First-principles data

## Ga3Ni3Co3Zr2Hf (Imm2, orthorhombic)
PBEsol results
average bond length from Zr to its 8 closest atoms: 2.601 Å

## TiZrSe6 (Pm, monoclinic)
r2SCAN+D3(BJ) results
average bond length from Zr to its 8 closest atoms: 2.760 Å
average bond length from Ti to its 8 closest atoms: 2.689 Å

## Zr3HfLa4Ge4 (C2/m, monoclinic)
r2SCAN results
average bond length from Zr to its 8 closest atoms: 2.971 Å
average bond length from Hf to its 8 closest atoms: 2.957 Å